{"compound": "Pd2La3Ge2", "space_group": "Immm", "method": "PBEsol", "near-Fermi-level density of states (DOS, window half-width ≈ 0.4 eV) [states/eV per atom]": 0.856}
{"compound": "Ru2CuAl3", "space_group": "P4/mmm", "system": "neutral O interstitial, 24-atom cell", "method": "LDA", "remark": "doubtful", "near-Fermi-level density of states (DOS, window half-width ≈ 0.4 eV) [states/eV per atom]": 0.366}
{"compound": "MgLa2FeO6", "space_group": "R-3", "system": "neutral Fe vacancy, 40-atom cell", "method": "PBEsol", "near-Fermi-level density of states (DOS, window half-width ≈ 0.4 eV) [states/eV per atom]": 0.345, "spin polarization near EF [%]": 12.79, "cell spin magnetic moment [μ_B]": 8.081, "maximum local spin moment [μ_B]": 2.178}
{"compound": "Sn3RhLa", "space_group": "I4mm", "system": "neutral V_La, calculated in a cell of 25 atoms", "method": "r²SCAN+SOC", "near-Fermi-level density of states (DOS, window half-width ≈ 0.4 eV) [states/eV per atom]": 0.377}
{"compound": "AgFrF5", "space_group": "C2/m", "method": "PBEsol", "remark": "doubtful: the k-points may have missed a band edge, or a crossing of bands", "near-Fermi-level density of states (DOS, window half-width ≈ 0.4 eV) [states/eV per atom]": 0.095}
{"compound": "Ge2Sb3O10", "space_group": "C2/m", "method": "PBEsol", "remark": "doubtful: the average over energy may be far from the value at the Fermi level itself, and can even change the other way", "near-Fermi-level density of states (DOS, window half-width ≈ 0.4 eV) [states/eV per atom]": 0.195}
{"compound": "Fe2TiSr3O9", "space_group": "P-3m1", "system": "Ni_Fe, site fraction 1/6", "method": "r²SCAN-L", "near-Fermi-level density of states (DOS, window half-width ≈ 0.4 eV) [states/eV per atom]": 0.180, "spin polarization near EF [%]": -5.54, "cell spin magnetic moment [μ_B]": 19.9, "maximum local spin moment [μ_B]": 3.017}
{"compound": "Pt3RuY4", "space_group": "P4/mmm", "method": "rMS-RPBEl", "near-Fermi-level density of states (DOS, window half-width ≈ 0.4 eV) [states/eV per atom]": 0.432}
{"compound": "PtPdNi4", "space_group": "F-43m", "method": "r2SCAN", "near-Fermi-level density of states (DOS, window half-width ≈ 0.4 eV) [states/eV per atom]": 1.353, "spin polarization near EF [%]": -74.42, "maximum local spin moment [μ_B]": 0.779}
{"compound": "TaTiSi", "space_group": "P31m", "system": "neutral Ta_Ti, calculated in a cell of 27 atoms", "method": "LDA", "near-Fermi-level density of states (DOS, window half-width ≈ 0.4 eV) [states/eV per atom]": 0.805}
{"compound": "InNi6Ta", "space_group": "P4/mmm", "method": "r2SCAN", "remark": "doubtful: the average over energy may be far from the value at the Fermi level itself, and can even change the other way", "near-Fermi-level density of states (DOS, window half-width ≈ 0.4 eV) [states/eV per atom]": 0.440}
{"compound": "SnAu2BaSb", "space_group": "I-4m2", "system": "neutral Sb_Sn, calculated in a cell of 25 atoms", "method": "PBEsol", "near-Fermi-level density of states (DOS, window half-width ≈ 0.4 eV) [states/eV per atom]": 0.400}